DFT results

At the r2SCAN level, Fe$_6$CoGe(100) in P4/mmm shows a specific surface energy of 2.18 J/m².
According to derived from AMSET without the carriers' screening of phonons (r2SCAN's bands fitted to HSE06's, with spin-orbit coupling), and from the phonons' Boltzmann equation (r2SCAN+rVV10), ordered CdSe$_{0.2}$S$_{0.8}$ in R3m has a peak p-type ZT at 600 K with the lattice thermal conductivity scaled from 300 K of 0.058.
At the r2SCAN level, Dy$_5$AuTl$_4$ in P4/mmm shows a formation energy per atom of -0.56 eV/atom.
At the r2SCAN+U level, CuCd(AsO$_4$)(OH) in Pnma shows a shear modulus of 38 GPa and a modulus of elasticity in tension of 101 GPa.